Calculated properties

1. Pt2Si on Si(001): r²SCAN interface energy 0.637 J/m²
2. NbB2 on InAlAs2(110): r²SCAN interface energy 1.40 J/m²
3. ScGe/Si(110) Schottky junction: r²SCAN interface energy 0.403 J/m²
4. NiGe/Si(110) Schottky junction: r²SCAN interface energy 0.650 J/m²
5. Pd/Si(111) Schottky junction: r²SCAN interface energy -4.49 J/m²
6. Er$_3$Si$_5$/ZnS(110) Schottky junction: r²SCAN interface energy 0.0826 J/m²
7. Gd/CdSe(10$\bar{1}$0) Schottky junction: r²SCAN interface energy -2.99 J/m²
8. Hf/SiGe(110) Schottky junction: r²SCAN interface energy -0.629 J/m²
9. Cr/Ge(110) Schottky junction: r²SCAN interface energy 1.45 J/m²
10. PdSi on SiGe(001): r²SCAN interface energy 1.07 J/m²
11. Rh$_2$Si/InP(110) Schottky junction: r²SCAN interface energy 0.869 J/m²
12. Al/BP(110) Schottky junction: r²SCAN interface energy 1.44 J/m²
13. Er$_3$Si$_5$/GaP(110) Schottky junction: r²SCAN interface energy -0.165 J/m²
14. Sc$_5$Si$_3$/Ge(110) Schottky junction: r²SCAN interface energy -0.589 J/m²
15. Sr/Cd$_2$SeTe(001) Schottky junction: r²SCAN interface energy -6.15 J/m²
16. Hf$_3$Si$_2$/ZnTe(110) Schottky junction: r²SCAN interface energy 1.05 J/m²